Simulation summary

With PET-OMAD-S (machine-learned potential), we obtain for Ir3Pt (Pm-3m) a mixing enthalpy (reference states: Pt and Ir, both in space group Fm-3m) of 74.50 meV atom⁻¹.
With DFT (r2SCAN), we obtain for tetragonal Sr2TiSnO6 (#87) an E_f of -3.00 eV/atom.
Calculations on HfSnSe2Te2 (Pm) with rev-vdW-DF2 yield a mean density of states in a window of roughly ±0.4 eV centred on E_F of 0.300 states/eV per atom.
With RPBE+D3(BJ), we obtain for the (111) face of vacancy-ordered double perovskite caesium hexachloroplumbate(IV) (18.8 Å film) a calculated band gap of 1.55 eV.
With DFT (PBE), we obtain for tetragonal CaCdF4 (#123) a density ρ of 4.565 g cm⁻³, a mean nearest-neighbor separation of 2.380 angstrom, an average distance from Ca to its 8 nearest neighbors of 2.380 angstrom and an average distance from Cd to its 8 nearest neighbors of 2.382 angstrom.
Calculations on the (001) surface of BaSn (Cmcm) (11.8 Å film) with DFT (PBE) yield a surface energy σ of 0.49 J/m².
With HSE06@PBE, we obtain for zinc blende cadmium monosulfide(110) (#216) (10.3 Å film) a calculated band gap of 2.48 eV. Experiment gives bulk CdS (β, zincblende, F-43m) a band gap of 2.5 eV.
Calculations on trigonal GeSi3C3Sn(11-20) (#156) (8.3 Å film) with DFT (r2SCAN) yield an E_vac − E_CBM of 4.26 eV.
With r2SCAN+rVV10, we obtain for a neutral native sulfur interstitial (S_{i}) in hexagonal WSSe (#187) (24-atom cell, from the pure elements) (remark: doubtful: it includes the strain energy of another functional's geometry) an E_f of 3.25 eV.
Calculations on vacancy-ordered double perovskite rubidium hexabromostannate(IV) (#225) with DFT (PBEsol) yield an E_f of -1.37 eV/atom.
With DFT (PBEsol), we obtain for hexagonal Li2Ag3Au3 (#187) a lattice constant a of 5.618 angstrom and a lattice parameter c of 4.703 angstrom.
Calculations on monoclinic CrMnB8 (#12) with DFT (PBE) yield an E_f of -0.29 eV/atom.
Calculations on a hydrogen-on-oxygen substitution (H_{O}) (next to 1 Ru and 1 Ti) in tetragonal Ba2TiRuO6 (#123) (16.7% H) with DFT (PBEsol) yield a mean density of states in a window of roughly ±0.4 eV centred on E_F of 0.292 states/eV per atom, a spin polarization near E_F of -7.50 %, a total magnetic moment per cell of 0.405 μ_B and a largest local magnetic moment (spin contribution) of 0.283 μ_B.
Calculations on the (001) surface of ZrGeO4 (I41/a) (5.3 Å film) with DFT (PBEsol) yield an E_vac − E_CBM of 3.72 eV.
Calculations on the (10-10) surface of wurtzite BeO (P63mc) (4.7 Å film) with DFT-LDA yield an E_vac − E_VBM of 7.21 eV.
With DFT (PBE), we obtain for the (100) surface of TaAs (I41md) (3.5 Å film) an E_vac − E_CBM of 4.78 eV.